DFT results

S at the O position (S$_{O}$) in β-Ga$_{2}$O$_{3}$ (#12) (threefold (two octahedral Ga neighbors) O site, neutral, 1e20 defects/cm³) was studied in HSE06 (partly with r2SCAN force constants) + T-matrix and Boltzmann transport (remark: the same calculation in r2SCAN missed its lab check), where its ⟨τ$_{ph}$-def⁻¹⟩ at 1.5 THz (mass difference only) equals 0.021 ns⁻¹, its ⟨τ$_{ph}$-def⁻¹⟩ at 2 THz (mass difference only) equals 0.076 ns⁻¹, its ⟨τ$_{ph}$-def⁻¹⟩ at 3 THz (mass difference only) equals 0.31 ns⁻¹, its ⟨τ$_{ph}$-def⁻¹⟩ at 4 THz (mass difference only) equals 2.4 ns⁻¹ and its ⟨τ$_{ph}$-def⁻¹⟩ at 6 THz (mass difference only) equals 13 ns⁻¹.
Within PBEsol (partly with r2SCAN force constants) + T-matrix and Boltzmann transport, Ca on Si's site in 4H-SiC (P63mc) (4H polytype, quasi-cubic (k) Si site, charge +1, 3 unpaired electrons, no free-carrier scattering, 1e20 defects/cm³) (remark: the same calculation in r2SCAN missed its lab check on dopants that give free carriers; leaves out scattering by the defect's spin or reorientation; from a small supercell, whose images affect the defect strongly) is found to have a ⟨τ$_{ph}$-def⁻¹⟩ at 2 THz (mass difference only) of 0.016 ns⁻¹, a ⟨τ$_{ph}$-def⁻¹⟩ at 3 THz (mass difference only) of 0.087 ns⁻¹, a ⟨τ$_{ph}$-def⁻¹⟩ at 4 THz (mass difference only) of 0.32 ns⁻¹, a ⟨τ$_{ph}$-def⁻¹⟩ at 6 THz (mass difference only) of 2.7 ns⁻¹, a ⟨τ$_{ph}$-def⁻¹⟩ at 8 THz (mass difference only) of 21 ns⁻¹ and a ⟨τ$_{ph}$-def⁻¹⟩ at 12 THz (mass difference only) of 18 ns⁻¹.
La on Mg's site in MgO (Fm-3m) (charge +1, no free-carrier scattering, 1e20 defects/cm³) was studied in r2SCAN + T-matrix and Boltzmann transport (remark: this method missed its lab check on dopants that give free carriers), where its ⟨τ$_{ph}$-def⁻¹⟩ at 2 THz (mass difference only) equals 3.6 ns⁻¹, its ⟨τ$_{ph}$-def⁻¹⟩ at 3 THz (mass difference only) equals 65 ns⁻¹, its ⟨τ$_{ph}$-def⁻¹⟩ at 4 THz (mass difference only) equals 460 ns⁻¹, its ⟨τ$_{ph}$-def⁻¹⟩ at 6 THz (mass difference only) equals 59 ns⁻¹, its ⟨τ$_{ph}$-def⁻¹⟩ at 8 THz (mass difference only) equals 28 ns⁻¹ and its ⟨τ$_{ph}$-def⁻¹⟩ at 12 THz (mass difference only) equals 21 ns⁻¹.
Nb at the Ge position (Nb$_{Ge}$) in zincblende Ge$_{0.5}$Si$_{0.5}$ (#216) (ordered model, charge -1, 2 unpaired electrons, no free-carrier scattering, 1e20 defects/cm³) was studied in HSE06 (partly with r2SCAN force constants) + T-matrix and Boltzmann transport (remark: the same calculation in r2SCAN missed its lab check on dopants that give free carriers; leaves out scattering by the defect's spin or reorientation; from a small supercell, whose images affect the defect strongly; the real, disordered material conducts heat much less well), where its ⟨τ$_{ph}$-def⁻¹⟩ at 0.5 THz (mass difference only) equals 0.00075 ns⁻¹, its ⟨τ$_{ph}$-def⁻¹⟩ at 1 THz (mass difference only) equals 0.013 ns⁻¹, its ⟨τ$_{ph}$-def⁻¹⟩ at 1.5 THz (mass difference only) equals 0.084 ns⁻¹, its ⟨τ$_{ph}$-def⁻¹⟩ at 2 THz (mass difference only) equals 0.42 ns⁻¹, its ⟨τ$_{ph}$-def⁻¹⟩ at 3 THz (mass difference only) equals 6.7 ns⁻¹ and its ⟨τ$_{ph}$-def⁻¹⟩ at 4 THz (mass difference only) equals 5.6 ns⁻¹.
Within HSE06 (partly with r2SCAN force constants) + T-matrix and Boltzmann transport, Y on B's site in cubic BAs (F-43m) (neutral, Y relaxed off the site, like an interstitial beside a vacancy, 1e20 defects/cm³) (remark: the same calculation in r2SCAN missed its lab check; from a small supercell, whose images affect the defect strongly) is found to have a ⟨τ$_{ph}$-def⁻¹⟩ at 1.5 THz (mass difference only) of 0.28 ns⁻¹, a ⟨τ$_{ph}$-def⁻¹⟩ at 2 THz (mass difference only) of 1.0 ns⁻¹, a ⟨τ$_{ph}$-def⁻¹⟩ at 3 THz (mass difference only) of 11 ns⁻¹, a ⟨τ$_{ph}$-def⁻¹⟩ at 4 THz (mass difference only) of 76 ns⁻¹, a ⟨τ$_{ph}$-def⁻¹⟩ at 6 THz (mass difference only) of 30 ns⁻¹ and a ⟨τ$_{ph}$-def⁻¹⟩ at 8 THz (mass difference only) of 25 ns⁻¹.
Within PBEsol (partly with r2SCAN force constants) + T-matrix and Boltzmann transport, Ge at the Al position (Ge$_{Al}$) in sapphire (Al$_{2}$O$_{3}$) (charge -1, no free-carrier scattering, 1e20 defects/cm³) (remark: the same calculation in r2SCAN missed its lab check on dopants that give free carriers) is found to have a ⟨τ$_{ph}$-def⁻¹⟩ at 2 THz (mass difference only) of 0.27 ns⁻¹, a ⟨τ$_{ph}$-def⁻¹⟩ at 3 THz (mass difference only) of 1.9 ns⁻¹, a ⟨τ$_{ph}$-def⁻¹⟩ at 4 THz (mass difference only) of 9.9 ns⁻¹, a ⟨τ$_{ph}$-def⁻¹⟩ at 6 THz (mass difference only) of 140 ns⁻¹, a ⟨τ$_{ph}$-def⁻¹⟩ at 8 THz (mass difference only) of 77 ns⁻¹ and a ⟨τ$_{ph}$-def⁻¹⟩ at 12 THz (mass difference only) of 35 ns⁻¹.
Within HSE06 (partly with r2SCAN force constants) + T-matrix and Boltzmann transport, Sb at the In position (Sb$_{In}$) in wurtzite InN (#186) (charge +2, no free-carrier scattering, 1e20 defects/cm³) (remark: the same calculation in r2SCAN missed its lab check on dopants that give free carriers) is found to have a ⟨τ$_{ph}$-def⁻¹⟩ at 0.5 THz (mass difference only) of 6.6e-05 ns⁻¹, a ⟨τ$_{ph}$-def⁻¹⟩ at 1 THz (mass difference only) of 0.0011 ns⁻¹, a ⟨τ$_{ph}$-def⁻¹⟩ at 1.5 THz (mass difference only) of 0.0064 ns⁻¹, a ⟨τ$_{ph}$-def⁻¹⟩ at 2 THz (mass difference only) of 0.025 ns⁻¹, a ⟨τ$_{ph}$-def⁻¹⟩ at 3 THz (mass difference only) of 0.34 ns⁻¹ and a ⟨τ$_{ph}$-def⁻¹⟩ at 4 THz (mass difference only) of 0.40 ns⁻¹.
Si at the Hf position (Si$_{Hf}$) in monoclinic HfO$_{2}$ (neutral, Si relaxed off the site, 1e20 defects/cm³) was studied in HSE06 (partly with r2SCAN force constants) + T-matrix and Boltzmann transport (remark: the same calculation in r2SCAN missed its lab check; the host's anharmonic force constants fit less well than usual), where its ⟨τ$_{ph}$-def⁻¹⟩ at 1.5 THz (mass difference only) equals 0.70 ns⁻¹, its ⟨τ$_{ph}$-def⁻¹⟩ at 2 THz (mass difference only) equals 2.1 ns⁻¹, its ⟨τ$_{ph}$-def⁻¹⟩ at 3 THz (mass difference only) equals 12 ns⁻¹, its ⟨τ$_{ph}$-def⁻¹⟩ at 4 THz (mass difference only) equals 37 ns⁻¹, its ⟨τ$_{ph}$-def⁻¹⟩ at 6 THz (mass difference only) equals 51 ns⁻¹ and its ⟨τ$_{ph}$-def⁻¹⟩ at 8 THz (mass difference only) equals 20 ns⁻¹.